DFT results

Task: estimate the rVV10 result for In4S3Se3 (Pm).
Answer: atomic volume 26.6 Å³ per atom

Task: estimate the DFT-PBEsol result for trigonal Ag1 La1 O8 S2 (P-3m1, No. 164).
Answer: ΔHf -1.86 eV atom⁻¹

Task: estimate the rev-vdW-DF2 result for orthorhombic Pd5 Se1 Sn1 Te1 (Cmmm, No. 65).
Answer: ΔHf -0.40 eV atom⁻¹

Q: What does PET-OMAD-S (machine-learned potential) give for tetragonal Ag2 Au5 Cu1 (I4/mmm, No. 139)?
A: The elastic stiffness constant C44 is 39.65 GPa, the Poisson's ratio (Voigt–Reuss–Hill average) is 0.395, the isotropic aggregate VP is 3.406 km s⁻¹, the transverse acoustic velocity vT in polycrystalline form is 1.422 km s⁻¹ and the elastic Debye temperature θD is 189.2 K.

Q: What does rVV10 give for orthorhombic Se4 Sn1 Zr1 (Imm2, No. 44) (remark: doubtful: the gap is so narrow that the bands may be crossed or inverted)?
A: The theoretical Eg^dir is 0.744 eV.

Task: estimate the DFT-PBEsol result for hexagonal Cu1 Sn1 Zr1 (P6_3mc, No. 186).
Answer: atomic volume 18.3 Å³ per atom

Task: estimate the HSEsol result for a thin film exposing the (0001) face of Au1 Cu2 Sn4 (about 9 Å thick (on the ordered crystal's own axes), with Bi for the outermost Sn).
Answer: theoretical band-gap energy 0.00 eV

Q: What does DFT-PBEsol give for a neutral Ru-on-Y antisite in YRuGa5 (P4/mmm) (28-atom cell)?
A: The N(E) within ~0.4 eV of EF is 0.471 states/eV per atom.

Q: What does DFT-r2SCAN give for a (1 1 0) slab of CdSiP2 chalcopyrite (18.0 Å film)?
A: The ionisation energy is 5.69 eV.

Q: What does r²SCAN+rVV10 give for trigonal Al2 O9 Sr3 Ti1 (P-3m1, No. 164)?
A: The N(E) within ~0.4 eV of EF is 0.546 states/eV per atom.

Q: What does DFT-HSE06 give for cadmium on the lithium site (13-fold site) in trigonal Li2 Sb1 (P31c, No. 159) (1 in 36)?
A: The theoretical HOMO-LUMO gap is 0.000 eV.

Q: What does DFT-HSE06 give for the (100) surface of Ba2Y2Ge2O (I4/mmm) (4.6 Å film) (remark: doubtful: it includes the strain energy of another functional's geometry)?
A: The specific surface energy is 0.77 J/m².